First-principles data

Q: What does DFT-HSE06 give for LiLa3HfTiO9 (space group P1, triclinic)?
A: The calculated bandgap is 5.2 eV.

Task: estimate the r2SCAN+rVV10 result for MoSe4 (space group Cccm, orthorhombic).
Answer: total magnetic moment per atom 0.0 μ_B/atom

Task: estimate the r2SCAN+rVV10 result for Ga2RuO5(O2) (space group P1).
Answer: density ρ 5.05 g/cc, energy above the convex hull of competing phases 54 meV/atom, cohesive energy of the solid 4.68 eV atom⁻¹ and density of states at the Fermi energy 0.09 per eV per atom

Task: estimate the DFT-HSE06 result for Cu2ZnMn(AsO4)2 (space group C2/m, monoclinic).
Answer: calculated lowest direct bandgap 1.76 eV, density ρ 5.43 g/cc and energy above the convex hull of competing phases 61 meV/atom

Task: estimate the DFT-r2SCAN result for ε-FeSi (210) (space group P213, cubic).
Answer: work function φ 4.7 eV

Q: What does DFT-r2SCAN give for Mg5SiSb2 (space group I-4m2, tetragonal)?
A: The atomic volume is 26 Å³/atom.

Task: estimate the r2SCAN+DMFT at 600 K with a fixed double counting result for Heusler Co2MnSi (space group Fm-3m) (double counting: fixed, kelvin: 600).
Answer: magnetic-ion contribution to the states at the poorer edge of the DMFT gap (0 if there is no gap or a wide band sets it) 0.00 %

Task: estimate the DFT-r2SCAN result for Y2Cu2S3 (space group R-3m, rhombohedral).
Answer: total magnetic moment per atom 0.0 μ_B/atom

Q: What does DFT-r2SCAN give for Co4Sn5 (space group Pnma, orthorhombic)?
A: The largest local moment is 1.28 μ_B, the magnetisation μ_0M is 0.00 T, the magnitude of the spin polarisation of the Fermi-level density of states is 0.00 % and the energy by which FM order is favored over the best competing order is -21 meV per magnetic atom.

Task: estimate the DFT-HSE06 result for Sr2RuO5 (space group C2/c, monoclinic).
Answer: atomic volume 13 Å³/atom

Task: estimate the r2SCAN+rVV10 result for MgSnO (space group P4/nmm, tetragonal).
Answer: density ρ 4.47 g/cc, energy above the convex hull of competing phases 525 meV/atom, cohesive energy of the solid 4.20 eV atom⁻¹ and density of states at the Fermi energy 0.28 per eV per atom

Task: estimate the DFT-r2SCAN result for Na3SiB3O8 (110) (space group P-4, tetragonal).
Answer: γ_surf 1.8 J m-2